{"formula": "Ti5Al3", "sg": "Cmmm", "xc": "r²SCAN", "enthalpy of formation [eV atom⁻¹]": -0.33}
{"formula": "intermetallic TaNb3V8", "sg": "P3m1", "xc": "r²SCAN", "enthalpy of formation [eV atom⁻¹]": -0.08}
{"formula": "RbCe(SO4)2·H2O", "sg": "P21/c", "xc": "r²SCAN+U", "enthalpy of formation [eV atom⁻¹]": -2.12}
{"formula": "CsRbBrCl", "sg": "F-43m", "xc": "r²SCAN+rVV10", "enthalpy of formation [eV atom⁻¹]": -2.15}
{"formula": "C26H16N6", "sg": "P-1", "xc": "r²SCAN+rVV10", "enthalpy of formation [eV atom⁻¹]": 0.14}
{"formula": "BaPtSn2Ge (barium platinum tin germanide)", "sg": "I4mm", "xc": "r²SCAN", "enthalpy of formation [eV atom⁻¹]": -0.71}
{"formula": "BaHg2Br6 (barium mercury bromide)", "sg": "C2/c", "xc": "r²SCAN+rVV10", "enthalpy of formation [eV atom⁻¹]": -1.15}
{"formula": "CoPd2F9 (cobalt palladium fluoride)", "sg": "C2", "xc": "r²SCAN+U", "enthalpy of formation [eV atom⁻¹]": -1.66}
{"formula": "PtAu2Sb6 (platinum gold antimonide)", "sg": "P-31m", "xc": "r²SCAN+rVV10", "enthalpy of formation [eV atom⁻¹]": -0.10}
{"formula": "KAuH2F8", "sg": "C2/m", "xc": "r²SCAN", "enthalpy of formation [eV atom⁻¹]": -1.65}
{"formula": "GaAl2Ge (gallium aluminum germanide)", "sg": "R3m", "xc": "r²SCAN", "enthalpy of formation [eV atom⁻¹]": 0.11}
{"formula": "Zr3Ir2Au3", "sg": "P-62m", "xc": "r²SCAN", "enthalpy of formation [eV atom⁻¹]": -0.76}
{"formula": "intermetallic Cu2AgAl", "sg": "Pmmn", "xc": "r²SCAN", "enthalpy of formation [eV atom⁻¹]": -0.08}
{"formula": "Au2Zn2Ga", "sg": "Pmmn", "xc": "r²SCAN", "enthalpy of formation [eV atom⁻¹]": -0.18}
{"formula": "RbNdSeS", "sg": "R3m", "xc": "r²SCAN+rVV10", "enthalpy of formation [eV atom⁻¹]": -2.07}
{"formula": "intermetallic TiNi2Pd6", "sg": "C2/m", "xc": "r²SCAN", "enthalpy of formation [eV atom⁻¹]": -0.26}
{"formula": "C9H16O4", "sg": "P-1", "xc": "r²SCAN+rVV10", "enthalpy of formation [eV atom⁻¹]": -0.44}
{"formula": "TbYAg2Se4", "sg": "Cmm2", "xc": "r²SCAN", "enthalpy of formation [eV atom⁻¹]": -1.44}
{"formula": "C6H8N4O4", "sg": "Cc", "xc": "r²SCAN+rVV10", "enthalpy of formation [eV atom⁻¹]": -0.24}
{"formula": "intermetallic V3WFe2", "sg": "P4/mmm", "xc": "r²SCAN", "enthalpy of formation [eV atom⁻¹]": -0.04}
{"formula": "intermetallic MgIn12Bi6", "sg": "R-3m", "xc": "r²SCAN+rVV10", "enthalpy of formation [eV atom⁻¹]": 0.04}
{"formula": "intermetallic VMoMn4", "sg": "C2", "xc": "r²SCAN", "enthalpy of formation [eV atom⁻¹]": 0.13}
{"formula": "intermetallic HoAuSn", "sg": "F-43m", "xc": "r²SCAN", "enthalpy of formation [eV atom⁻¹]": -0.97}
{"formula": "SrMnAsF", "sg": "P4/nmm", "xc": "r²SCAN", "enthalpy of formation [eV atom⁻¹]": -2.23}